Calculated properties

According to PET-OMat-S (machine-learned potential), a (110)-oriented surface of zinc-blende ZnSe [F4̄3m] (film 16.2 angstroms in thickness) has a surface energy per unit area of 0.31 J m⁻². As measured, it has a surface energy of 0.6 J/m² ((110) face, fracture energy, fracture experiments).

According to PET-MAD-S 1.6 (machine-learned potential), a (311)-oriented surface of face-centered cubic elemental rhodium (film 11.4 angstroms in thickness) has a surface energy per unit area of 2.63 J m⁻².

According to PET-MAD-S 1.6 (machine-learned potential), a (100)-oriented surface of IrPdGe [P4/nmm] (film 5.8 angstroms in thickness) has a surface energy per unit area of 1.63 J m⁻².

At the PBEsol level, a (010)-oriented surface of Na₃AlGeSe [Ima2] (film 6.9 angstroms in thickness) shows a surface energy per unit area of 0.27 J m⁻².

At the PBE level, a (010)-oriented surface of ZrTiSi₄ [Amm2] (film 7.2 angstroms in thickness) (remark: doubtful: it includes the strain energy of another functional's geometry) shows a surface energy per unit area of 1.92 J m⁻².

At the r2SCAN level, a (101̄0)-oriented surface of WZ aluminium arsenide (film 3.5 angstroms in thickness) shows a surface energy per unit area of 0.61 J m⁻².

At the PBEsol level, a (001)-oriented surface of Ta₂TiC₃ [Immm] (film 18.7 angstroms in thickness) shows a surface energy per unit area of 4.05 J m⁻².

According to LDA, a (112̄0)-oriented surface of yttrium monoaluminate [R3̄c] (film 8.0 angstroms in thickness) (remark: doubtful: it includes the strain energy of another functional's geometry) has a surface energy per unit area of 1.75 J m⁻².